According to DFT-LDA, orthorhombic SiTeS [No. 24] has an energy of mixing from SiS2 and SiTe2 in the I-42d structure of 32.44 meV/atom.